{"formula": "indium aluminum phosphide InAl2P3", "sg": "Cc", "case": "600 K", "xc": "r2SCAN meta-GGA", "grain-interior phonon thermal conductivity parallel to a at 100 nm grain size [W/(m K)]": 4.5, "phonon thermal conductivity in the b direction inside one 100 nm grain [W/(m K)]": 3.7, "phonon thermal conductivity in the c direction inside one 100 nm grain [W/(m K)]": 5.0}
{"formula": "HgTlAsS3", "sg": "Cmce", "case": "300 K", "xc": "r2SCAN+rVV10", "grain-interior phonon thermal conductivity parallel to a at 100 nm grain size [W/(m K)]": 0.45, "phonon thermal conductivity in the b direction inside one 100 nm grain [W/(m K)]": 0.54, "phonon thermal conductivity in the c direction inside one 100 nm grain [W/(m K)]": 0.29}
{"formula": "lithium strontium arsenide LiSrAs", "sg": "Pnma", "case": "600 K", "xc": "r2SCAN meta-GGA", "grain-interior phonon thermal conductivity parallel to a at 100 nm grain size [W/(m K)]": 0.99, "phonon thermal conductivity in the b direction inside one 100 nm grain [W/(m K)]": 1.4, "phonon thermal conductivity in the c direction inside one 100 nm grain [W/(m K)]": 0.86}
{"formula": "chromium sulfide Cr2S3", "sg": "P21/m", "case": "600 K", "xc": "r2SCAN meta-GGA", "grain-interior phonon thermal conductivity parallel to a at 100 nm grain size [W/(m K)]": 2.6, "phonon thermal conductivity in the b direction inside one 100 nm grain [W/(m K)]": 7.3, "phonon thermal conductivity in the c direction inside one 100 nm grain [W/(m K)]": 2.7}
{"formula": "wadeite-type TiRb2Si3O9", "case": "600 K", "xc": "r2SCAN meta-GGA", "grain-interior phonon thermal conductivity parallel to a at 100 nm grain size [W/(m K)]": 1.5, "phonon thermal conductivity in the b direction inside one 100 nm grain [W/(m K)]": 1.5, "phonon thermal conductivity in the c direction inside one 100 nm grain [W/(m K)]": 2.1}
{"formula": "potassium sulfide K2S3", "sg": "Cmc21", "case": "300 K", "xc": "r2SCAN+rVV10", "grain-interior phonon thermal conductivity parallel to a at 100 nm grain size [W/(m K)]": 1.1, "phonon thermal conductivity in the b direction inside one 100 nm grain [W/(m K)]": 1.1, "phonon thermal conductivity in the c direction inside one 100 nm grain [W/(m K)]": 0.87}
{"formula": "silver manganese tin sulfide AgMnSnS4", "sg": "Imma", "case": "600 K", "xc": "r2SCAN meta-GGA", "grain-interior phonon thermal conductivity parallel to a at 100 nm grain size [W/(m K)]": 0.96, "phonon thermal conductivity in the b direction inside one 100 nm grain [W/(m K)]": 1.1, "phonon thermal conductivity in the c direction inside one 100 nm grain [W/(m K)]": 0.75}
{"formula": "ordered Mg0.5Zn0.5S", "sg": "Pna21", "case": "300 K", "xc": "r2SCAN meta-GGA", "grain-interior phonon thermal conductivity parallel to a at 100 nm grain size [W/(m K)]": 5.2, "phonon thermal conductivity in the b direction inside one 100 nm grain [W/(m K)]": 5.3, "phonon thermal conductivity in the c direction inside one 100 nm grain [W/(m K)]": 6.0}